Task: estimate the HSE06 result for a Zr_{Hf}-Ta_{Hf} pair in hafnium oxide [#29] (charge 0, spin 1/2, about C1 symmetry, nucleus: Hf with 7 O at 2.04 to 2.26 Å, 3.38 Å from the atom with the most spin) (remark: hardly checked against measurements for such a metal; the electron may be partly the host's own; the isotropic part lacks core polarization).
Answer: isotropic hyperfine coupling constant of ¹⁷⁷Hf 13.1 MHz and axial part (A∥ − A_iso)/2 of the ¹⁷⁷Hf hyperfine tensor -0.39 MHz